DFT results

r²SCAN run on MgLa₂MoO₆ in R-3, No. 148 finished: lattice constant a = 5.681 Å, lattice constant c = 13.47 Å
r²SCAN run on Ta₄V₂C₃ in P3m1, No. 156, hafnium-for-tantalum substitution (Hf(Ta)) (site 3 of 4), 1 of 16 replaced finished: lattice constant a = 3.055 Å, lattice constant c = 14.41 Å, mean distance from the doped site to its 3 nearest neighbours = 2.232 Å, change in volume per atom = 0.658 %
r²SCAN run on Ge₅Te₆ in C2/m, No. 12 finished: lattice constant a = 7.118 Å, lattice constant b = 12.61 Å, lattice constant c = 7.173 Å, density = 6.171 g/cm³, mean distance to the nearest neighbour = 2.828 Å, β of the conventional cell = 109.3 °
r²SCAN run on La4AsTe3 in Cmmm, Br substituting for Te (site 2 of 2), 1 in 12 finished: lattice constant a = 9.136 Å, lattice constant b = 12.81 Å, lattice constant c = 4.495 Å, mean distance from the doped site to its 6 nearest neighbours = 3.199 Å, change in volume per atom = -0.903 %